DFT results

r²SCAN+rVV10 gives TaIrTe$_4$(001)/Au(110), lattice match 4 a work of separation W$_{sep}$ of 0.982 J/m2, a smallest cross-interface atomic separation of 2.66 Å and a contact potential difference of -0.620 eV.
r²SCAN+rVV10 gives YH$_2$(111)/hexagonal GaN(0001)A a smallest cross-interface atomic separation of 1.70 Å and an interfacial dipole shift of -2.57 eV.
r²SCAN+rVV10 gives NbIr(101)/GdScO$_3$(110) (remark: this method failed a lab check: work of separation) a work of separation W$_{sep}$ of 2.46 J/m2.
r²SCAN+rVV10 gives TaB$_2$(10$\bar{1}$1)/Ba$_2$ZnO$_3$(001) (remark: this method failed a lab check: work of separation) a work of separation W$_{sep}$ of 1.17 J/m2.
r2SCAN predicts that the a-GeO$_2$–GaN interface (remark: a learned potential made the glass) has an insulator density of 3.56 g/cc and a high-frequency dielectric constant of the insulator of 2.55.
r²SCAN+rVV10 with HSE06 band edges gives F-43m ZnTe(110) on I4/mmm BaO2(110), fit 2 a valence-band edge of ZnTe above that of BaO$_2$ of -0.406 eV and a conduction-band edge of ZnTe above that of BaO$_2$ of -2.23 eV.
r²SCAN+rVV10 gives LaH$_2$(111)/KNdTe$_2$(10$\bar{1}$1), lattice match 4 a smallest cross-interface atomic separation of 2.31 Å and an interfacial dipole shift of -0.273 eV.
r²SCAN+rVV10 predicts that the ZrN(110)–Cu(111) interface has a work of separation W$_{sep}$ of 2.73 J/m2, a work of adhesion (capped at twice the metal surface energy) of 2.73 J/m2, a Young contact angle θ$_Y$ of 61.9 degrees and an equilibrium interface separation d$_{eq}$ of 2.25 Å.